Simulation summary

With r2SCAN+rVV10, we obtain for the v_Ru (q = 0) defect (14-fold site) in Ru3IrCu2Al6 in P4/mmm (48-atom cell) a density of states within about 0.4 eV of the Fermi energy of 0.414 states/eV per atom.

Calculations on La2Pd2SiGe3 in Amm2 with SCAN+rVV10 yield a density of states within about 0.4 eV of the Fermi energy of 0.401 states/eV per atom.